First-principles data

* Ge–O bond scission by H3PO4 in water for Ge(GeH3)3–OH (a cluster model of Ge), associative attack at 1 molar etchant, with 3 more water molecules included explicitly: ωB97M-V/C-PCM//B3LYP-D4 (remark: this method missed its lab check; no saddle was found, so a constrained structure stands in for it) ΔG‡(TS1) vs. separated reactants (Ge–O formation, 25 °C) 69.7 kJ mol⁻¹
* Si(100)-(2×1) with a monolayer of hydrogen (one H on every dimerized Si), reaction Si-H* + AlMe2Cl → Si-AlMeCl* + CH4 (ligand exchange on a hydrogen-ended surface), cell area 1.18 nm²: rev-vdW-DF2//r²SCAN+rVV10 (remark: not checked against measurements) reaction barrier with respect to the adsorbed initial state 1.08 eV, transition-state energy relative to the separated reactants 0.49 eV, ΔE‡_rev (adsorbed products → TS) 1.34 eV, overall energy barrier including desorption (largest rise from any state to a subsequent one) 1.08 eV
* crystalline In2O3 (Ia-3), etch reaction 1/2 In2O3(s) + 3 HCl(g) + N2H4(g) → InCl3(N2H4)(g) + 1.5 H2O(g): RPBE//r²SCAN+rVV10 (remark: only r2SCAN+rVV10 has a lab check's verdict; the last uptake includes an O atom's return to its site) net reaction energy per atom removed -2.15 eV
* β-Si3N4(0001) with 6.0 Si-H and 6.0 NH per nm², etch step (*N)2(*NH)SiH + HF(g) + H2O(g) → (*N)2(*NH)SiF + H2(g) + H2O(g) (HF replacing H, with H2O as the proton's relay), 1.50 nm² supercell: r²SCAN+rVV10 (remark: this method missed its lab check on barriers) energy barrier from the adsorbed state 1.56 eV, transition-state energy relative to the separated reactants 0.54 eV, barrier for the reverse step, starting from the adsorbed products 2.56 eV
* the gas-phase ion-pair formation e⁻ + InCl3(PMe3) → InCl3⁻ + PMe3⁺ + e⁻: r²SCAN-D4//ωB97X-D3(BJ) (remark: not checked against measurements) reaction threshold energy from thermochemistry at 0 K 6.53 eV
* Al1 Li1 (#227), Al randomly substituted for Li, c = 6.2/100 per lattice site, or 12% relative to Li sites only, static ions, directional average: r²SCAN + Kubo-Greenwood on PBEsol geometries (remark: not checked against measurements; over 15% unsure, as the sampled cells differ; a cell changed shape, which a film might not allow) ρ_res 80.9 micro-ohm cm, ratio of residual resistivity ρ0 to defect content 13 μΩ cm per % of sites
* dehydrated surface of amorphous SiO2 bearing strained, exposed Si centers and 1.4 free OH groups per square nanometer, reaction AsH3 → AsH2* + H* (opening one of the surface's Si-O bonds), surface cell area 1.45 nm²: r²SCAN+rVV10 (remark: one patch of a glass that a learned potential made; the slab has a lower form) Bader charge on the reacting O atom in the transition state -1.55 e, Bader charge on the reacting Si atom in the transition state 3.26 e, Bader charge on the reacting As atom in the transition state 1.05 e, Bader charge on the reacting H atom in the transition state -0.59 e
* an adatom of Ti on free-standing monolayer 1T-PtS2: HSE06 hybrid DFT (remark: the same atoms are lower as another defect; such sites, shapes and spins missed their lab check) total spin magnetization for charge state 0 0.0 μB, dNN(Ti–S), q = 0 2.15 angstrom, Ti Bader charge, charge state 0 1.71 e, total spin magnetization for charge state -1 1 μB, dNN(Ti–S), q = -1 2.20 angstrom, Ti Bader charge, charge state -1 1.60 e